DFT results

According to r2SCAN+rVV10, the reaction PH3(g) → PH2* + H* (dissociative adsorption) at the two atoms of the upper terrace's last dimer (bare Si and bare Si) on otherwise hydrogen-terminated Si(001) 2x1 surface with rebonded SB-type steps (4.73 nm² cell) has a new P-Si bond length in the product of 2.27 Å and a new H-Si bond length in the product of 1.50 Å.

At the r2SCAN+rVV10 level, the reaction PH3(g) → PH2* + H* (dissociative adsorption; PH2 goes to the Si atom and H to the Ga atom) at the two atoms of one dimer (bare Si and bare Ga) on clean Si(001)-(2×1) surface (2.36 nm² cell) shows a new P-Si bond length in the product of 2.27 Å and a new H-Ga bond length in the product of 1.55 Å.

According to r2SCAN+rVV10, the reaction PH3(g) → PH2* + H* (dissociative adsorption; PH2 goes to the Si atom and H to the C atom) at an atom of a step's edge and a top atom bonded to it (bare C and bare Si) on stepped 4H-SiC(0001) surface with bilayer steps, H-terminated except at the reaction site (2.62 nm² cell) has a new P-Si bond length in the product of 2.27 Å and a new H-C bond length in the product of 1.10 Å.